With r2SCAN, we obtain for the 197Au Mössbauer spectrum of SrAuZn2Si [I4mm] an electric quadrupole splitting at the gold nucleus of -2.00 mm/s, a principal component of the electric field gradient at the gold site of -18.8 ×10²¹ V/m² and a (Vxx − Vyy)/Vzz at the Au site of 0.00. Calculations on VSnSb [Fmmm] with r2SCAN+SOC yield a μ_orb of V (spins ∥ c) of -0.009 μ_B. Calculations on Co(O2)F2 [P2/c] with r2SCAN+U+rVV10 yield a splitting between the highest spin-up and highest spin-down valence states of 0.00 eV. Calculations on AgBiZrS4 [Imma] with r2SCAN yield a hole polaron effective mass of 0.72 m₀. Calculations on B1 LiH(100) with an orthorhombic perovskite BaTiO3(100) overlayer with r2SCAN+rVV10 with HSE06 band edges yield a VBO (BaTiO3 relative to LiH) of -1.82 eV and a CBO (BaTiO3 relative to LiH) of -2.27 eV. Calculations on Au-197 Mossbauer data on Ca2Ir3AuGe4 [P-4m2] with r2SCAN yield an electric quadrupole splitting at the gold nucleus of 1.60 mm/s, a principal component of the electric field gradient at the gold site of 15.1 ×10²¹ V/m² and a (Vxx − Vyy)/Vzz at the Au site of 0.00. Calculations on CaMn6As4 [P-6m2] with r2SCAN+SOC yield an anisotropy constant K of -0.023 MJ/m³ and a magnetocrystalline anisotropy energy of -0.0045 meV per magnetic atom. With r2SCAN, we obtain for the 197Au Mössbauer spectrum of Pd3Ag2Au [P21/m] an electric quadrupole splitting at the gold nucleus of -0.43 mm/s, a principal component of the electric field gradient at the gold site of -3.95 ×10²¹ V/m² and a (Vxx − Vyy)/Vzz at the Au site of 0.41. Calculations on the In0.125Al0.375Ga0.5N/GaN heterojunction grown on GaN(10−10) with HSE06+SOC (remark: this method failed a lab check: barrier for holes) yield a VBO (In0.125Al0.375Ga0.5N relative to GaN) of -0.163 eV. With r2SCAN, we obtain for Sr4PtIn [C2/c] a principal component of the electric field gradient at the platinum site of 12.9 ×10²¹ V/m² and a (Vxx − Vyy)/Vzz at the Pt site of 0.61. Calculations on Y5Tl3 [P6_3/mcm] with r2SCAN yield a real part of the dielectric function at 633 nm of -0.03. With r2SCAN, we obtain for LaAg2F6 [C2/m] a spin stiffness D of 226 meV Å² and an exchange stiffness A of 0.68 pJ/m. Calculations on the Co_{Y} defect in yttrium orthovanadate (YVO4) [Cmcm] (in the growth that favours it most) with r2SCAN with HSE06 band edges yield a defect formation energy at the valence band maximum (q = +2) of -0.81 eV and a defect formation energy at the valence band maximum (q = +1) of -0.09 eV. Calculations on RbTl2Cu2Br7 [R32] with HSE06 yield a largest unsigned sphere-projected magnetic moment among copper sites of 0.64 μ_B. With r2SCAN+rVV10, we obtain for a film of NaCl-type TbN(100) on quartz-type AlAsO4(01-12) a work of interfacial separation of 1.24 J/m2 and an interface dipole (ID) of -2.18 eV. Calculations on Na2W4O13 [C2/m] with r2SCAN+SOC yield a Seebeck coefficient α without doping (third most conductive axis, T = 900 K) of -238 μV K⁻¹. With HSE06+SOC, we obtain for conduction-band electrons in BaNb2O3(PO4)2 [R-3c] a peak thermoelectric power factor per relaxation time at 300 K of 26 ×10¹⁰ W/(m K² s), a peak thermoelectric power factor per relaxation time at 600 K of 36 ×10¹⁰ W/(m K² s) and a peak thermoelectric power factor per relaxation time at 900 K of 41 ×10¹⁰ W/(m K² s). Calculations on Na2CeBiS4 [P2/m] with r2SCAN shifted to the HSE06 gap yield a long-wavelength refractive index of 2.29, an electronic contribution to the dielectric constant of 5.26, an index of refraction n for 589 nm light of 2.38, a birefringence in the long-wavelength limit of 0.153, a birefringence at a wavelength of 589 nm of 0.183 and an Abbe value of 19. Calculations on CsHg2AuCl8 [P-1] with r2SCAN+rVV10 yield a principal component of the electric field gradient at the mercury site of -52.4 ×10²¹ V/m² and a (Vxx − Vyy)/Vzz at the Hg site of 0.12. Calculations on holes in the valence band of Ba2Zr7O16 [R-3] with HSE06+SOC yield a peak thermoelectric power factor per relaxation time at 300 K of 7.0 ×10¹⁰ W/(m K² s), a peak thermoelectric power factor per relaxation time at 600 K of 19 ×10¹⁰ W/(m K² s) and a peak thermoelectric power factor per relaxation time at 900 K of 23 ×10¹⁰ W/(m K² s). Calculations on the C_{O} defect in scandium tellurate (Sc2TeO6) [P4_2/mnm] (site 4f at 0.29 0.29 0, in the growth that favours it most) with r2SCAN with HSE06 band edges (remark: further charges may be stable) yield a defect formation energy at the valence band maximum (q = +4) of -2.78 eV, a defect formation energy at the valence band maximum (q = +3) of -0.52 eV and a defect formation energy at the valence band maximum (q = +1) of 3.57 eV. With r2SCAN+U shifted to the HSE06 gap, we obtain for HgMn(SeO4)2 [C2/m] an energy at which direct absorption first reaches 10 per micrometre of 4.37 eV. Calculations on Cu2HgSiTe2Se2 [Fmm2] with r2SCAN+rVV10 yield a principal component of the electric field gradient at the mercury site of -17.9 ×10²¹ V/m² and a (Vxx − Vyy)/Vzz at the Hg site of 0.49. With r2SCAN, we obtain for Ti3Nb2Pt [Cmmm] a principal component of the electric field gradient at the platinum site of -12.4 ×10²¹ V/m² and a (Vxx − Vyy)/Vzz at the Pt site of 0.02. Calculations on SmVO3 [P2_1/c] with r2SCAN+U yield a B/G ratio of 2.15, a longitudinal speed of sound of 6.68 km/s, a transverse wave speed cT of 3.58 km/s, an average sound velocity of 4.00 km/s, a Debye temperature θD of 525 K and a minimum phonon thermal conductivity of 1.5 W/(m K). Calculations on Ac2BiIrO8 [P-1] with r2SCAN yield a principal component of the electric field gradient at the iridium site of -7.53 ×10²¹ V/m², a (Vxx − Vyy)/Vzz at the Ir site of 0.63, an unsigned quadrupole coupling constant (QCC) of Ir of 149 MHz and a highest-frequency Ir NQR line of 79.1 MHz. Calculations on cubic ZnS(110) with a tetragonal Si3Ge(112) [diamond structure (110)] overlayer with r2SCAN+rVV10 (remark: not checked against measurements) yield a CBO (Si3Ge relative to ZnS) of -0.54 eV. Calculations on Rb4LiCe3S8 [R-3m] with HSE06 yield a calculated band gap Eg of 1.14 eV. Calculations on holes in the valence band of BaAgAs [P6_3/mmc] with HSE06+SOC yield a max. power factor/τ (Seebeck magnitude ≥ 100 μV/K, T = 600 K) of 13 ×10¹⁰ W/(m K² s). With r2SCAN, we obtain for Y2CoB10 [Pbam] a CIELAB yellow-blue coordinate b* of 0.00. With r2SCAN+SOC, we obtain for CsYMnSe3 [Cmcm] a local orbital moment on Mn with [0.04 1 0] as the spin quantisation axis of 0.020 μ_B and a μ_orb of Mn (spins ∥ [1 0 0]) of 0.018 μ_B. Calculations on La3RuPt [P21/c] with r2SCAN yield a principal component of the electric field gradient at the platinum site of -13.2 ×10²¹ V/m² and a (Vxx − Vyy)/Vzz at the Pt site of 0.64.